SevenNet-0 (machine-learned potential) gives Ca4AuCu in I422 (+1% biaxial strain in the (001) plane) a volume of 29.5 Å³ per atom.

PBEsol gives LiMoCl6 in R-3 a lowest zone-center optical phonon frequency (negative if imaginary) of 76.36 1/cm.

PBEsol gives BaYTe2 in P4/mmm a volume of 34.1 Å³ per atom.

r2SCAN+rVV10 gives MnGa2S2Se2 in P1 a maximum local spin moment of 4.342 Bohr magnetons.

PET-OMat-S (machine-learned potential) predicts that MgIn2P2 in P63/mmc has a formation energy from the elements of -0.28 eV/atom.

PET-OMat-S (machine-learned potential) predicts that BaCo2Si2 in I4/mmm (remark: without LO-TO splitting) has a highest-frequency Γ mode without LO–TO splitting of 385 1/cm.

r²SCAN predicts that TaRhNi2 in P4/mmm has an ab-plane ρ × λ of 36.79 10⁻¹⁶ Ω m² and a ρ × λ parallel to the c axis of 36.67 10⁻¹⁶ Ω m².

rVV10 gives Hf2WSb in P4/mmm a formation energy from the elements of -0.10 eV/atom.

PET-OMat-S (machine-learned potential) gives Zn2Si in Fm-3m a lowest zone-center optical phonon frequency (negative if imaginary) of 124.9 1/cm.

r2SCAN50+SOC predicts that Li7TaO6 in R3 (+2.4% uniaxial strain along [0001]) has a theoretical VBM–CBM gap of 9.45 eV.

HSE06 predicts that Ca2SnGeSe4 in P2/m (-2.25% biaxial strain in the (001) plane) has a volume of 25.3 Å³ per atom.

r²SCAN gives half-Heusler ScPdSb a formation energy from the elements of -1.15 eV/atom.

PBEsol gives LiTlHfF6 in P312 a conduction-band effective mass of 0.96 mₑ.

HSE06@PBE gives KLiSe in P4/nmm a theoretical direct band gap of 3.617 eV.

PBEsol predicts that Nb4Rh4Sn3Sb in P-43m (remark: doubtful: two programs disagree under PBEsol) has a D(E) averaged from about 0.4 eV below to about 0.4 eV above EF of 0.857 states/eV per atom.

PBEsol predicts that Nb4W2Mo3 in P-3m1 has a lowest zone-center optical phonon frequency (negative if imaginary) of 113.4 1/cm, a basal-plane ρe-ph at 300 K of 4.319 μΩ·cm, a c-axis resistivity due to electron-phonon scattering at 300 K of 5.072 μΩ·cm, an EPC constant λ of 0.227 and an electron mean free path at 300 K of 18.54 nm.

HSE06 gives Ba2AgAuO4 in C2/m (on the lattice of Sr2AgAuO4) a theoretical VBM–CBM gap of 2.65 eV.

r²SCAN gives distrontium cuprate in Immm (+2% uniaxial strain along [001]) a distance from Cu to its farthest first-shell neighbor of 1.968 Å and an average Poisson strain of -0.550 %.

WC predicts that Zr6CuIn in Pm-3 has a theoretical VBM–CBM gap of 0.00 eV.

PBEsol predicts that GeSi4 in R-3m has a volume of 20.5 Å³ per atom.

r²SCAN predicts that Sr2Zn in I4/mcm has a formation energy from the elements of -0.09 eV/atom.

r2SCAN+SOC gives RuCu in I41/amd a formation energy from the elements of 0.24 eV/atom.

PBEsol gives Ti2IrAl3 in R-3m a formation energy from the elements of -0.60 eV/atom.

vdW-DF3-opt1 predicts that Ag3NbS2TeSe in Cm has a volume of 27.7 Å³ per atom.